{"compound": "o-hafnium oxide", "space_group": "Pca2₁, No. 29", "system": "oxygen–silicon defect pair (Oᵢ–Si_Hf), charge -1, spin 1/2, about C1 symmetry, nucleus: Hf with 8 O at 2.08 to 2.36 Å, 2.13 Å from the atom with the most spin", "method": "hybrid DFT (HSE06)", "remark": "this charge is never the stable one; the electron may be partly the host's own", "net spin on the atom (in its Voronoi cell) [electrons]": -0.012, "net s spin on the atom (in its PAW sphere) [electrons]": -0.001, "net p spin on the atom (in its PAW sphere) [electrons]": -0.001, "net d spin on the atom (in its PAW sphere) [electrons]": -0.012}